Computed values

formula	system	method	remark	IIR per cell (E ⊥ surface) [km/mol]
low-cristobalite SiO2(101) (single-silanol coverage: 4.9 nm⁻²)	band of the O-H stretch of weakly hydrogen-bonded OH bonded to Si (one mode per cell) at the reacting site after the step O-Ru(C5H5)(CO)2* + H2O → O-Ru(OH)(CO)2* + CpH (earlier: RuCpEt(CO)2 binds at O-H and loses Et as C2H6), cell covering 1.6 square nanometres	GGA-PBEsol	not checked against measurements; the product may have lower forms	11
β-Si3N4(0001) with 6.0 OH and 6.0 NH per nm²	band of the Si-O stretch of O bonded to Hf and Si (mixed with the Hf-O stretch of O bonded to Hf and Si; one mode per cell) at the reacting site after the step O-H* + HfCl4 → O-HfCl3* + HCl, 1.5 nm² cell	GGA-PBEsol	not checked against measurements; the product may have lower forms	320
otherwise H-passivated (110) surface of Si	band of the bend of SiH bonded to three Si (the higher in wavenumber of 2 such; one mode per cell) at the reacting site after the step Si2H5* → SiH* + SiH4(g) (at two bonded surface atoms (Si-Si2H5 and Si-H)), cell covering 1.3 square nanometres	rev-vdW-DF2	not checked against measurements; the product may have lower forms	0.3